Computed values

Au2YSi2 (space group I4/mmm) | r2SCAN | average interband ε2 from 800 to 2500 nm 24.4 | average C_abs/V of a small sphere in water (λ = 700–1350 nm) 6.1 μm² per μm³ | average C_abs/V of a small sphere in water (λ = 400–700 nm) 13.1 μm² per μm³
GaCoMn2 (space group Imm2) | r2SCAN | average interband ε2 from 800 to 2500 nm 28.5 | average C_abs/V of a small sphere in water (λ = 700–1350 nm) 3.8 μm² per μm³ | average C_abs/V of a small sphere in water (λ = 400–700 nm) 11.4 μm² per μm³
Zn5Nd6 (space group I4/mmm) | r2SCAN | average interband ε2 from 800 to 2500 nm 36.6 | average C_abs/V of a small sphere in water (λ = 700–1350 nm) 5.4 μm² per μm³ | average C_abs/V of a small sphere in water (λ = 400–700 nm) 16.4 μm² per μm³
Au5Pd6Ge (space group Immm) | r2SCAN | average interband ε2 from 800 to 2500 nm 36.3 | average C_abs/V of a small sphere in water (λ = 700–1350 nm) 4.5 μm² per μm³ | average C_abs/V of a small sphere in water (λ = 400–700 nm) 20.6 μm² per μm³
Ag5Al3 (space group C2/m) | r2SCAN | average interband ε2 from 800 to 2500 nm 41.3 | average C_abs/V of a small sphere in water (λ = 700–1350 nm) 3.28 μm² per μm³ | average C_abs/V of a small sphere in water (λ = 400–700 nm) 12.7 μm² per μm³
Pt2Ni3B2 (space group C2/m) | r2SCAN | average interband ε2 from 800 to 2500 nm 47.5 | average C_abs/V of a small sphere in water (λ = 700–1350 nm) 4.5 μm² per μm³ | average C_abs/V of a small sphere in water (λ = 400–700 nm) 19.0 μm² per μm³
As2Te (space group P-3m1) | r2SCAN+D4 | average interband ε2 from 800 to 2500 nm 48.4
TaWB (space group P4/mbm) | r2SCAN | average interband ε2 from 800 to 2500 nm 42.2 | average C_abs/V of a small sphere in water (λ = 700–1350 nm) 5.3 μm² per μm³ | average C_abs/V of a small sphere in water (λ = 400–700 nm) 11.7 μm² per μm³
Sc3P2Te (space group Immm) | r2SCAN | average interband ε2 from 800 to 2500 nm 3.9 | average C_abs/V of a small sphere in water (λ = 700–1350 nm) 9.2 μm² per μm³ | average C_abs/V of a small sphere in water (λ = 400–700 nm) 10.6 μm² per μm³
IrBiO4 (space group P21/c) | r2SCAN | average interband ε2 from 800 to 2500 nm 19.7 | average C_abs/V of a small sphere in water (λ = 700–1350 nm) 17.0 μm² per μm³ | average C_abs/V of a small sphere in water (λ = 400–700 nm) 14.9 μm² per μm³
Rh6ScP4 (space group P-6) | r2SCAN | average interband ε2 from 800 to 2500 nm 26.8 | average C_abs/V of a small sphere in water (λ = 700–1350 nm) 4.3 μm² per μm³ | average C_abs/V of a small sphere in water (λ = 400–700 nm) 10.9 μm² per μm³
FeZr2Ge2 (space group C2/m) | r2SCAN | average interband ε2 from 800 to 2500 nm 32.2 | average C_abs/V of a small sphere in water (λ = 700–1350 nm) 5.1 μm² per μm³ | average C_abs/V of a small sphere in water (λ = 400–700 nm) 13.8 μm² per μm³